Computed values

Task: estimate the DFT (PBEsol) result for ordered In0.4Ga0.6N in R3m ((0001) plane strained biaxially by +2%).
Answer: lattice constant a 3.379 Å, c lattice constant 40.56 Å, D_calc 6.320 g/cm^3, average nearest-neighbour interatomic distance 2.001 Å, shortest In–neighbor distance in the first coordination shell 2.112 Å and longest In bond length in the first coordination shell 2.173 Å